{"formula": "Rb₂PuO₂Cl₄", "sg": "C2/m, #12", "case": "(110)-oriented surface, Cl termination above Rb, from the bulk band edges", "xc": "HSE", "ionization energy [eV]": 7.25}
{"formula": "Na4UO5", "sg": "I4/m", "case": "(100) surface, ending in Na over O and Na, from the bulk band edges", "xc": "HSE", "ionization energy [eV]": 5.23}
{"formula": "SrAl12O19", "sg": "P63/mmc", "case": "(10-12) surface, ending in O (out of AlO) over half a plane of Al, AlO, O, 3 Al, Al2O8, O, 5 O, Sr, Al (out of AlO) and Al3O2, from the bulk band edges", "xc": "HSE", "ionization energy [eV]": 7.24}
{"formula": "La3AgGeS7", "sg": "P63", "case": "(11-20) surface, ending in half a plane of Ag2Ge2S2 over S, from the bulk band edges", "xc": "HSE", "ionization energy [eV]": 6.13}
{"formula": "BaMgCoF6", "sg": "C2/c", "case": "(111) surface, ending in F over Ba, from the bulk band edges", "xc": "r2SCAN+U", "ionization energy [eV]": 5.72}
{"formula": "Y₂Ti₂O₇ (yttrium dititanate)", "sg": "C2/m, #12", "case": "(111)-oriented surface, O termination above O and Y, from the bulk band edges", "xc": "HSE", "ionization energy [eV]": 7.29}
{"formula": "B₆P (boron subphosphide)", "sg": "R-3m, #166", "case": "(10-11)-oriented surface, P termination above B, from the bulk band edges", "xc": "r²SCAN", "ionization energy [eV]": 6.81}
{"formula": "NH₄NaSO₄·2H₂O", "sg": "P2₁2₁2₁, #19", "case": "(001)-oriented surface, Na termination above O, from the bulk band edges", "xc": "HSE", "ionization energy [eV]": 7.54}